First-principles data

Formula & Symmetry & Case & Functional & V/N [Å³ per atom] \\
\hline
Cd3Se2Te & P3m1 & +1.5% uniaxial strain along [0001] & bond-order (force field) & 29.7 \\